First-principles data

[harmonic transition-state theory on optB88-vdW//rev-vdW-DF2] reaction Hf(CH3NCH2)(N(CH3)2)3* → Hf(N(CH3)2)3* + CH3NCH2* on Si-terminated HfSi(210) (axes b < c < a) (remark: the same calculation in rev-vdW-DF2 missed its lab check on barriers): log10 of the forward rate constant in s⁻¹ (200 °C) = 5.6, log10 of the forward rate constant in s⁻¹ (300 °C) = 7.0, log10 of the forward rate constant in s⁻¹ (400 °C) = 8.0, log10 of the backward rate constant in s⁻¹ (300 °C, per site at unit coverages) = 5.6
[ωB97X-D3(BJ)] gas-phase protonolysis TS for MoOCl₃F + HF → MoOCl₂F₂ + HCl, along the singlet reaction coordinate: magnitude of the imaginary frequency = 490 cm-1, total Hirshfeld charge on the first reactant's atoms = 0.05 e